Relaxed structures from a DFT study of Ta(NMe2)5 adsorbed on Ge(100)-(2×1), with one OH and one H on each dimer, and every OH on the same side of the row

They can include metastable forms and reference structures, such as a clean host or a free molecule. Learned potentials proposed many of the starting structures, and made any amorphous part.

A slab (C10Ge56H54N5O4Ta), relaxed in r2SCAN+rVV10 with the first 32 atoms held:
130
Lattice="11.3135 0 0 0 11.3135 0 0 0 35" pbc="T T F"
H 3.679 0.85 5.012
H 9.329 0.845 5
H 4.81 1.982 5.005
H 10.466 1.981 5.005
H 0.845 3.673 5
H 6.507 3.678 5.011
H 1.98 4.81 5.005
H 7.639 4.811 5.005
H 3.673 6.502 5
H 9.335 6.507 5.012
H 4.809 7.638 5.005
H 10.467 7.639 5.005
H 0.85 9.335 5.012
H 6.502 9.33 5
H 1.982 10.467 5.005
H 7.637 10.466 5.005
Ge 2.828 0 5.94
Ge 8.485 0 5.94
Ge 0 2.828 5.94
Ge 5.657 2.828 5.94
Ge 2.828 5.657 5.94
Ge 8.485 5.657 5.94
Ge 0 8.485 5.94
Ge 5.657 8.485 5.94
Ge 1.414 1.414 7.354
Ge 7.071 1.414 7.354
Ge 4.243 4.243 7.354
Ge 9.899 4.243 7.354
Ge 1.414 7.071 7.354
Ge 7.071 7.071 7.354
Ge 4.243 9.899 7.354
Ge 9.899 9.899 7.354
Ge 11.292 0.022 8.758
Ge 8.502 2.815 8.76
Ge 2.806 2.851 8.757
Ge 0.013 5.638 8.762
Ge 5.638 5.679 8.761
Ge 2.855 8.464 8.758
Ge 8.461 8.504 8.761
Ge 5.675 11.289 8.761
Ge 4.24 1.415 10.086
Ge 7.075 4.253 10.1
Ge 9.885 7.066 10.099
Ge 1.42 9.9 10.081
Ge 9.893 1.416 10.242
Ge 1.414 4.246 10.246
Ge 4.251 7.074 10.253
Ge 7.061 9.887 10.252
Ge 5.666 2.82 11.449
Ge 0.014 8.474 11.436
Ge 8.473 5.663 11.497
Ge 2.836 11.307 11.454
Ge 11.305 2.836 11.693
Ge 2.833 5.663 11.698
Ge 5.655 8.478 11.735
Ge 8.476 11.309 11.687
Ge 1.474 1.346 12.98
Ge 6.997 1.475 13
Ge 4.325 4.173 12.987
Ge 9.838 4.318 13.02
Ge 1.346 7.144 12.999
Ge 9.97 9.82 12.955
Ge 4.168 9.978 13.022
Ge 7.148 7.013 13.082
Ge 3.361 2.295 14.212
Ge 2.285 9.021 14.246
Ge 0.512 10.787 14.214
Ge 5.138 0.526 14.274
Ge 8.001 3.302 14.27
Ge 6.214 5.074 14.271
Ge 10.823 6.17 14.275
Ge 9.071 7.976 14.275
H 6.215 9.073 15.503
H 5.112 7.68 15.618
H 5.49 0.204 15.732
H 8.374 2.893 15.701
H 11.234 5.805 15.709
H 2.603 8.679 15.704
O 0.087 0.011 15.878
O 2.94 2.863 15.873
O 8.785 8.61 15.908
O 5.628 5.397 15.986
H 5.003 4.697 16.24
C 5.604 8.465 16.193
H 2.32 2.263 16.303
H 10.747 10.73 16.267
H 8.35 6.109 16.41
H 2.518 6.473 16.393
H 8.026 8.158 16.369
H 4.821 9.135 16.578
H 5.222 2.485 17.105
H 9.232 4.715 17.054
H 3.067 4.93 17.065
H 6.773 3.331 17.316
C 8.764 5.675 17.321
C 2.773 5.944 17.326
N 6.414 7.9 17.258
H 7.318 9.799 17.528
H 9.57 6.339 17.669
H 2.916 8.525 17.681
C 5.861 3.022 17.825
H 1.843 5.886 17.913
N 3.813 6.639 18.053
C 6.888 8.984 18.124
N 7.73 5.492 18.309
Ta 5.789 6.136 18.287
N 5.178 4.167 18.397
C 3.304 7.92 18.511
H 6.133 2.291 18.602
H 3.367 3.078 18.557
H 6.083 9.42 18.737
H 7.669 8.626 18.796
H 8.516 3.631 18.941
H 4.078 8.497 19.018
C 4.036 3.707 19.164
H 2.465 7.781 19.211
C 8.202 4.599 19.354
H 3.456 4.545 19.545
H 9.073 5.023 19.874
H 4.362 3.097 20.02
H 7.419 4.416 20.091
N 5.804 6.714 20.19
H 7.876 7.079 20.302
H 3.759 6.401 20.58
C 6.989 7.124 20.928
C 4.669 6.689 21.098
H 6.875 8.151 21.299
H 4.513 7.676 21.556
H 7.146 6.476 21.802
H 4.846 5.977 21.915

A slab (C10Ge56H54N5O4Ta), relaxed in r2SCAN+rVV10 with the first 32 atoms held:
130
Lattice="11.3135 0 0 0 11.3135 0 0 0 35" pbc="T T F"
H 3.679 0.85 5.012
H 9.329 0.845 5
H 4.81 1.982 5.005
H 10.466 1.981 5.005
H 0.845 3.673 5
H 6.507 3.678 5.011
H 1.98 4.81 5.005
H 7.639 4.811 5.005
H 3.673 6.502 5
H 9.335 6.507 5.012
H 4.809 7.638 5.005
H 10.467 7.639 5.005
H 0.85 9.335 5.012
H 6.502 9.33 5
H 1.982 10.467 5.005
H 7.637 10.466 5.005
Ge 2.828 0 5.94
Ge 8.485 0 5.94
Ge 0 2.828 5.94
Ge 5.657 2.828 5.94
Ge 2.828 5.657 5.94
Ge 8.485 5.657 5.94
Ge 0 8.485 5.94
Ge 5.657 8.485 5.94
Ge 1.414 1.414 7.354
Ge 7.071 1.414 7.354
Ge 4.243 4.243 7.354
Ge 9.899 4.243 7.354
Ge 1.414 7.071 7.354
Ge 7.071 7.071 7.354
Ge 4.243 9.899 7.354
Ge 9.899 9.899 7.354
Ge 11.289 0.018 8.761
Ge 8.491 2.803 8.761
Ge 2.811 2.854 8.759
Ge 0.032 5.644 8.759
Ge 5.631 5.676 8.763
Ge 2.84 8.453 8.76
Ge 8.466 8.51 8.759
Ge 5.683 11.306 8.761
Ge 4.262 1.441 10.096
Ge 7.048 4.227 10.1
Ge 9.917 7.088 10.084
Ge 1.399 9.88 10.091
Ge 9.884 1.405 10.245
Ge 7.074 9.908 10.246
Ge 1.431 4.256 10.25
Ge 4.227 7.056 10.256
Ge 8.519 5.63 11.4
Ge 2.868 11.279 11.4
Ge 5.624 2.862 11.534
Ge 11.296 8.499 11.508
Ge 8.475 0.002 11.73
Ge 11.311 2.834 11.66
Ge 5.653 8.482 11.672
Ge 2.832 5.651 11.758
Ge 1.504 1.325 12.872
Ge 7.162 6.978 12.889
Ge 6.987 1.491 13.035
Ge 9.846 4.315 12.979
Ge 1.329 7.143 13.043
Ge 4.187 9.968 12.993
Ge 9.936 9.836 13.091
Ge 4.292 4.192 13.167
Ge 0.587 10.825 14.202
Ge 5.132 0.501 14.288
Ge 3.292 2.216 14.268
Ge 8.012 3.341 14.259
Ge 6.287 5.18 14.276
Ge 10.774 6.165 14.279
Ge 8.96 7.902 14.256
Ge 2.324 9.017 14.255
H 5.479 0.106 15.734
H 8.442 2.975 15.689
H 11.097 5.763 15.724
H 2.7 8.724 15.714
O 0.407 0.293 15.834
O 2.603 2.445 15.916
H 2.474 4.965 15.903
O 6.214 6.02 15.863
O 8.362 8.242 15.913
H 1.873 1.815 16.039
H 7.643 7.614 16.101
H 3.797 6.059 16.381
H 6.077 3.095 16.488
H 2.115 6.594 16.499
H 0.044 11.012 16.499
H 5.951 5.47 16.642
C 2.786 5.73 16.629
H 4.391 3.192 17.049
C 5.43 3.181 17.374
H 5.648 8.463 17.488
H 0.985 4.033 17.617
H 7.798 4.425 17.593
H 3.264 8.83 17.772
H 5.598 2.274 17.973
N 2.706 5.198 17.978
N 5.755 4.388 18.128
H 0.665 5.709 18.079
C 1.331 4.851 18.265
C 7.171 4.404 18.493
C 5.634 8.008 18.489
H 6.484 7.326 18.554
N 4.383 7.31 18.706
H 2.322 7.678 18.744
C 3.266 8.223 18.69
H 3.137 2.628 18.812
H 7.442 3.507 19.066
H 7.405 5.28 19.096
Ta 4.335 5.352 19.193
H 5.8 8.815 19.219
H 1.214 4.553 19.305
H 3.301 8.931 19.534
C 2.939 2.731 19.88
H 1.859 2.585 20.03
H 3.449 1.913 20.409
N 3.39 4.017 20.383
N 5.398 5.885 20.852
H 4.903 7.912 21.049
H 5.979 3.879 21.138
C 6.066 4.851 21.625
C 5.459 7.138 21.572
C 2.945 4.207 21.746
H 7.134 5.083 21.738
H 6.497 7.478 21.701
H 1.845 4.217 21.811
H 3.315 5.15 22.146
H 3.293 3.391 22.396
H 5.646 4.759 22.637
H 5.035 7.035 22.584

A slab (C10Ge56H54N5O4Ta), relaxed in r2SCAN+rVV10 with the first 32 atoms held:
130
Lattice="11.3135 0 0 0 11.3135 0 0 0 35" pbc="T T F"
H 3.679 0.85 5.012
H 9.329 0.845 5
H 4.81 1.982 5.005
H 10.466 1.981 5.005
H 0.845 3.673 5
H 6.507 3.678 5.011
H 1.98 4.81 5.005
H 7.639 4.811 5.005
H 3.673 6.502 5
H 9.335 6.507 5.012
H 4.809 7.638 5.005
H 10.467 7.639 5.005
H 0.85 9.335 5.012
H 6.502 9.33 5
H 1.982 10.467 5.005
H 7.637 10.466 5.005
Ge 2.828 0 5.94
Ge 8.485 0 5.94
Ge 0 2.828 5.94
Ge 5.657 2.828 5.94
Ge 2.828 5.657 5.94
Ge 8.485 5.657 5.94
Ge 0 8.485 5.94
Ge 5.657 8.485 5.94
Ge 1.414 1.414 7.354
Ge 7.071 1.414 7.354
Ge 4.243 4.243 7.354
Ge 9.899 4.243 7.354
Ge 1.414 7.071 7.354
Ge 7.071 7.071 7.354
Ge 4.243 9.899 7.354
Ge 9.899 9.899 7.354
Ge 11.292 0.021 8.757
Ge 8.498 2.813 8.763
Ge 2.808 2.851 8.758
Ge 0.015 5.643 8.763
Ge 5.639 5.678 8.762
Ge 2.854 8.458 8.758
Ge 8.461 8.505 8.762
Ge 5.68 11.291 8.76
Ge 4.25 1.419 10.085
Ge 7.069 4.252 10.106
Ge 9.889 7.073 10.102
Ge 1.415 9.892 10.078
Ge 9.889 1.41 10.242
Ge 1.419 4.251 10.244
Ge 4.253 7.07 10.255
Ge 7.065 9.89 10.256
Ge 2.854 11.288 11.43
Ge 5.654 2.83 11.47
Ge 8.483 5.659 11.489
Ge 0.002 8.489 11.455
Ge 11.305 2.836 11.675
Ge 2.838 5.66 11.707
Ge 5.662 8.475 11.733
Ge 8.476 11.308 11.703
Ge 1.49 1.337 12.919
Ge 6.994 1.482 13.006
Ge 4.314 4.174 13.034
Ge 9.842 4.31 13.013
Ge 1.349 7.149 12.992
Ge 9.961 9.825 13.007
Ge 4.175 9.972 13.024
Ge 7.158 7.006 13.068
Ge 3.334 2.265 14.218
Ge 2.285 9.022 14.249
Ge 0.541 10.815 14.2
Ge 5.14 0.525 14.276
Ge 8.003 3.307 14.276
Ge 6.221 5.093 14.287
Ge 10.843 6.152 14.268
Ge 9.07 7.948 14.3
H 5.502 0.202 15.732
H 8.394 2.895 15.703
H 11.294 5.759 15.68
H 2.588 8.698 15.717
O 0.232 0.162 15.852
O 2.78 2.7 15.875
O 8.736 8.557 15.941
O 5.678 5.525 15.98
H 2.077 2.099 16.156
H 4.869 5.027 16.201
H 2.475 5.211 16.29
H 6.307 8.31 16.27
H 4.766 9.177 16.3
H 3.377 6.745 16.389
H 10.971 10.894 16.364
H 8.229 7.919 16.495
H 8.239 4.983 16.757
H 9.464 6.266 16.855
C 5.598 8.815 16.922
C 2.876 5.975 16.976
H 6.471 2.536 17.072
H 4.813 3.16 17.249
H 6.092 9.708 17.337
C 8.687 5.729 17.415
H 2.006 6.438 17.47
C 5.725 2.914 17.791
N 3.79 5.398 17.943
N 7.676 6.637 17.921
H 3.162 8.737 17.865
N 5.117 7.928 17.954
H 2.583 3.669 18.143
H 9.216 5.191 18.216
Ta 5.712 6.028 18.404
H 9.196 8.033 18.411
H 5.493 2.073 18.464
N 6.234 4.049 18.528
C 3.949 8.506 18.596
H 8.151 3.167 18.73
C 3.079 4.43 18.761
C 8.291 7.586 18.845
H 7.601 8.399 19.074
H 4.203 9.452 19.098
C 7.359 3.619 19.342
H 3.534 7.825 19.339
H 3.758 3.921 19.443
H 2.301 4.926 19.361
H 8.587 7.112 19.796
H 7.79 4.457 19.893
H 7.046 2.856 20.071
N 5.658 6.269 20.377
H 5.891 8.365 20.376
H 5.36 4.246 20.879
C 5.752 7.545 21.073
C 5.43 5.218 21.357
H 4.841 7.737 21.657
H 6.594 7.539 21.777
H 4.499 5.402 21.909
H 6.245 5.189 22.093

A slab (C10Ge56H54N5O4Ta), relaxed in r2SCAN+rVV10 with the first 32 atoms held:
130
Lattice="11.3135 0 0 0 11.3135 0 0 0 35" pbc="T T F"
H 3.679 0.85 5.012
H 9.329 0.845 5
H 4.81 1.982 5.005
H 10.466 1.981 5.005
H 0.845 3.673 5
H 6.507 3.678 5.011
H 1.98 4.81 5.005
H 7.639 4.811 5.005
H 3.673 6.502 5
H 9.335 6.507 5.012
H 4.809 7.638 5.005
H 10.467 7.639 5.005
H 0.85 9.335 5.012
H 6.502 9.33 5
H 1.982 10.467 5.005
H 7.637 10.466 5.005
Ge 2.828 0 5.94
Ge 8.485 0 5.94
Ge 0 2.828 5.94
Ge 5.657 2.828 5.94
Ge 2.828 5.657 5.94
Ge 8.485 5.657 5.94
Ge 0 8.485 5.94
Ge 5.657 8.485 5.94
Ge 1.414 1.414 7.354
Ge 7.071 1.414 7.354
Ge 4.243 4.243 7.354
Ge 9.899 4.243 7.354
Ge 1.414 7.071 7.354
Ge 7.071 7.071 7.354
Ge 4.243 9.899 7.354
Ge 9.899 9.899 7.354
Ge 11.298 0.02 8.762
Ge 2.806 2.848 8.763
Ge 8.512 2.816 8.757
Ge 0.014 5.63 8.758
Ge 5.633 5.684 8.761
Ge 2.854 8.472 8.759
Ge 8.462 8.503 8.763
Ge 5.669 11.286 8.757
Ge 4.231 1.399 10.091
Ge 7.084 4.26 10.084
Ge 9.893 7.061 10.092
Ge 1.432 9.911 10.098
Ge 9.909 1.423 10.244
Ge 7.052 9.887 10.248
Ge 1.409 4.243 10.251
Ge 4.24 7.079 10.255
Ge 5.686 2.805 11.408
Ge 0.041 8.449 11.427
Ge 2.822 0.011 11.507
Ge 8.473 5.673 11.491
Ge 0.004 2.835 11.722
Ge 2.819 5.666 11.699
Ge 5.639 8.486 11.739
Ge 8.482 11.31 11.661
Ge 4.335 4.156 12.913
Ge 9.983 9.81 12.893
Ge 7.018 1.479 12.974
Ge 9.828 4.325 13.017
Ge 1.35 7.146 13.044
Ge 1.476 1.363 13.074
Ge 7.118 7.006 13.075
Ge 4.152 9.971 13.06
Ge 3.43 2.326 14.235
Ge 6.182 5.052 14.233
Ge 9.049 8.004 14.227
Ge 0.46 10.773 14.237
Ge 5.179 0.523 14.261
Ge 7.986 3.316 14.255
Ge 10.79 6.179 14.291
Ge 2.277 9.017 14.331
H 5.608 0.213 15.704
H 8.326 2.94 15.705
H 11.135 5.802 15.74
H 2.627 8.643 15.785
O 8.78 8.819 15.817
O 11.104 11.261 15.833
O 3.225 3.078 15.866
O 5.65 5.381 15.917
H 10.363 10.68 16.059
H 4.945 4.759 16.15
H 8.239 8.305 16.428
H 2.908 2.444 16.52
H 3.16 6.012 16.454
H 2.21 0.218 16.6
H 5.813 9.173 16.576
H 3.74 10.652 16.811
H 5.07 7.597 16.934
H 1.64 6.63 17.111
C 2.989 11.245 17.33
C 2.551 6.088 17.37
H 10.939 7.907 17.357
C 5.592 8.444 17.374
H 0.304 9.542 17.483
H 2.278 5.06 17.65
H 3.479 0.86 17.677
H 6.566 8.08 17.75
C 11.243 8.699 18.061
H 5.715 10.951 18.119
H 5.114 5.761 18.195
H 0.615 0.309 18.382
N 3.247 6.761 18.441
N 4.824 9.047 18.437
N 2.424 10.514 18.433
H 10.327 9.012 18.586
C 5.505 10.233 18.927
C 4.345 5.964 18.951
H 0.193 6.241 18.982
N 0.94 8.228 18.977
C 1.401 0 19.086
Ta 2.93 8.65 19.092
H 3.972 4.995 19.314
H 6.475 9.965 19.373
H 1.841 0.916 19.51
C 0.46 7.049 19.679
H 4.91 10.742 19.687
H 4.833 6.466 19.789
H 0.93 10.757 19.897
H 10.873 7.288 20.262
H 1.216 6.663 20.364
H 5.274 8.386 21.004
N 3.196 8.708 21.059
H 1.173 9.046 21.525
C 4.474 8.54 21.727
C 2.138 8.96 22.022
H 4.722 9.426 22.328
H 4.451 7.677 22.407
H 2.325 9.888 22.58
H 2.075 8.143 22.755

A slab (C10Ge56H54N5O4Ta), relaxed in r2SCAN+rVV10 with the first 32 atoms held:
130
Lattice="11.3135 0 0 0 11.3135 0 0 0 35" pbc="T T F"
H 3.679 0.85 5.012
H 9.329 0.845 5
H 4.81 1.982 5.005
H 10.466 1.981 5.005
H 0.845 3.673 5
H 6.507 3.678 5.011
H 1.98 4.81 5.005
H 7.639 4.811 5.005
H 3.673 6.502 5
H 9.335 6.507 5.012
H 4.809 7.638 5.005
H 10.467 7.639 5.005
H 0.85 9.335 5.012
H 6.502 9.33 5
H 1.982 10.467 5.005
H 7.637 10.466 5.005
Ge 2.828 0 5.94
Ge 8.485 0 5.94
Ge 0 2.828 5.94
Ge 5.657 2.828 5.94
Ge 2.828 5.657 5.94
Ge 8.485 5.657 5.94
Ge 0 8.485 5.94
Ge 5.657 8.485 5.94
Ge 1.414 1.414 7.354
Ge 7.071 1.414 7.354
Ge 4.243 4.243 7.354
Ge 9.899 4.243 7.354
Ge 1.414 7.071 7.354
Ge 7.071 7.071 7.354
Ge 4.243 9.899 7.354
Ge 9.899 9.899 7.354
Ge 0.037 5.612 8.745
Ge 11.295 0.024 8.765
Ge 2.807 2.846 8.766
Ge 8.507 2.813 8.766
Ge 5.637 5.677 8.763
Ge 2.853 8.469 8.766
Ge 8.458 8.511 8.754
Ge 5.652 11.311 8.758
Ge 9.912 7.051 10.035
Ge 4.226 1.422 10.126
Ge 7.064 4.241 10.102
Ge 1.439 9.928 10.101
Ge 7.048 9.919 10.223
Ge 9.915 1.43 10.258
Ge 1.419 4.229 10.265
Ge 4.23 7.053 10.255
Ge 8.52 5.654 11.428
Ge 0.037 8.434 11.377
Ge 2.809 0.037 11.541
Ge 5.652 2.832 11.489
Ge 8.458 0.025 11.663
Ge 2.843 5.613 11.732
Ge 5.631 8.511 11.673
Ge 0.02 2.825 11.759
Ge 9.954 9.787 12.823
Ge 7.153 7.035 12.908
Ge 6.995 1.491 13.026
Ge 9.824 4.323 13.025
Ge 1.346 7.125 12.983
Ge 4.158 9.959 13.04
Ge 4.284 4.1 13.083
Ge 1.46 1.346 13.175
Ge 6.209 5.21 14.173
Ge 9.027 7.986 14.152
Ge 0.432 10.664 14.185
Ge 5.186 0.455 14.313
Ge 7.945 3.381 14.271
Ge 10.784 6.204 14.251
Ge 2.282 8.975 14.266
Ge 3.398 2.192 14.487
H 3.294 4.94 15.459
H 5.672 0.051 15.709
H 8.274 3.043 15.736
H 11.129 5.909 15.722
H 2.593 8.582 15.718
H 0.425 2.262 15.803
O 6.008 6.071 15.76
O 8.739 8.725 15.782
O 11.011 10.839 15.836
H 1.73 4.207 15.882
H 5.397 3.649 15.976
H 10.313 10.179 15.979
C 2.773 4.293 16.182
N 3.388 2.958 16.281
H 8.141 8.188 16.315
H 1.233 0.065 16.44
O 2.079 0.551 16.393
H 5.615 5.519 16.444
H 10.885 3.653 16.521
H 10.241 2.018 16.705
C 11.175 2.6 16.674
C 4.787 3.098 16.704
H 5.237 2.119 16.837
H 2.816 4.79 17.149
H 5.053 10.135 17.256
H 3.316 9.975 17.557
H 4.82 3.621 17.666
N 0.628 2.435 17.888
C 4.256 10.31 17.993
H 6.276 0.624 18.205
Ta 2.379 1.382 18.171
H 10.88 0.283 18.413
N 4.183 0.399 18.376
H 1.994 4.514 18.815
C 5.459 0.8 18.924
H 10.945 4.03 18.87
H 4.484 9.672 18.86
H 11.24 9.937 18.906
C 11.171 2.96 19.001
H 10.203 2.444 19.084
H 5.46 1.855 19.191
C 0.049 10.995 19.179
N 1.462 0.011 19.295
H 3.634 4.81 19.442
N 2.946 2.796 19.546
C 2.711 4.221 19.579
H 5.713 0.218 19.825
H 0.393 2.829 19.941
H 1.93 9.407 20.046
H 10.842 11.145 20.136
C 2.064 10.468 20.3
H 3.129 10.663 20.398
H 2.295 4.522 20.552
H 3.727 1.319 20.84
C 3.513 2.385 20.821
H 4.448 2.919 21.046
H 1.589 10.628 21.278
H 2.812 2.604 21.64

A slab (C10Ge56H54N5O4Ta), relaxed in r2SCAN+rVV10 with the first 32 atoms held:
130
Lattice="11.3135 0 0 0 11.3135 0 0 0 35" pbc="T T F"
H 3.679 0.85 5.012
H 9.329 0.845 5
H 4.81 1.982 5.005
H 10.466 1.981 5.005
H 0.845 3.673 5
H 6.507 3.678 5.011
H 1.98 4.81 5.005
H 7.639 4.811 5.005
H 3.673 6.502 5
H 9.335 6.507 5.012
H 4.809 7.638 5.005
H 10.467 7.639 5.005
H 0.85 9.335 5.012
H 6.502 9.33 5
H 1.982 10.467 5.005
H 7.637 10.466 5.005
Ge 2.828 0 5.94
Ge 8.485 0 5.94
Ge 0 2.828 5.94
Ge 5.657 2.828 5.94
Ge 2.828 5.657 5.94
Ge 8.485 5.657 5.94
Ge 0 8.485 5.94
Ge 5.657 8.485 5.94
Ge 1.414 1.414 7.354
Ge 7.071 1.414 7.354
Ge 4.243 4.243 7.354
Ge 9.899 4.243 7.354
Ge 1.414 7.071 7.354
Ge 7.071 7.071 7.354
Ge 4.243 9.899 7.354
Ge 9.899 9.899 7.354
Ge 11.291 0.016 8.762
Ge 8.498 2.797 8.757
Ge 2.81 2.851 8.76
Ge 0.028 5.646 8.759
Ge 5.634 5.678 8.759
Ge 2.837 8.461 8.762
Ge 8.465 8.51 8.763
Ge 5.683 11.3 8.76
Ge 4.257 1.428 10.092
Ge 7.057 4.226 10.083
Ge 9.917 7.091 10.091
Ge 1.399 9.888 10.104
Ge 9.885 1.397 10.249
Ge 1.424 4.255 10.246
Ge 4.235 7.07 10.247
Ge 7.074 9.908 10.255
Ge 8.521 5.621 11.398
Ge 2.865 11.285 11.425
Ge 5.638 2.851 11.497
Ge 11.29 8.507 11.521
Ge 11.31 2.825 11.66
Ge 2.838 5.66 11.726
Ge 5.653 8.487 11.689
Ge 8.473 11.311 11.745
Ge 1.502 1.338 12.901
Ge 7.167 6.965 12.892
Ge 6.985 1.504 13.028
Ge 9.843 4.298 12.977
Ge 1.351 7.15 13.027
Ge 4.187 9.978 13.028
Ge 4.32 4.206 13.087
Ge 9.929 9.833 13.128
Ge 3.309 2.29 14.235
Ge 0.576 10.841 14.233
Ge 5.121 0.547 14.291
Ge 8.014 3.334 14.277
Ge 6.299 5.145 14.256
Ge 10.819 6.135 14.254
Ge 8.99 7.843 14.257
Ge 2.309 9.024 14.28
H 5.235 7.665 15.21
H 8.39 2.974 15.719
H 11.155 5.751 15.705
H 2.653 8.706 15.746
H 5.472 0.216 15.75
H 4.023 6.506 15.806
H 7.991 10.977 15.81
O 0.4 0.296 15.867
O 2.701 2.69 15.883
O 8.391 8.011 15.942
N 6.066 5.882 15.969
C 5.033 6.913 15.978
H 1.981 2.082 16.105
H 7.731 7.304 16.089
H 11.14 11.108 16.456
H 8.975 0.783 16.78
H 6.273 9.721 16.816
C 8.442 11.147 16.801
H 5.027 7.42 16.95
H 6.575 4.112 17.019
H 4.824 4.443 16.952
C 5.823 4.902 17.029
H 9.141 10.312 16.961
C 6.67 9.91 17.821
N 7.417 11.161 17.831
O 8.098 2.53 18.015
H 5.884 5.409 17.998
H 4.508 0.815 18.081
H 3.898 2.469 18.057
H 7.316 9.058 18.068
H 8.743 3.203 18.234
H 5.842 9.948 18.527
C 4.295 1.683 18.709
H 10.268 1.867 18.986
Ta 7.247 1.228 19.26
H 3.504 1.403 19.421
N 5.494 2.117 19.397
H 4.873 4.102 19.737
C 10.13 2.04 20.053
H 10.35 3.099 20.265
C 5.273 3.237 20.283
H 8.465 10.125 20.416
N 8.797 1.663 20.485
H 10.887 1.448 20.586
N 6.644 11.16 20.631
H 6.209 3.546 20.758
H 7.077 9.103 20.833
C 7.544 10.084 21.002
H 4.556 2.988 21.079
H 4.754 0.572 21.174
H 4.913 10.119 21.242
C 5.436 11.073 21.417
C 8.721 1.689 21.933
H 7.815 10.133 22.067
H 7.728 1.402 22.277
H 8.937 2.696 22.32
H 9.456 1.009 22.388
H 5.653 11.114 22.496
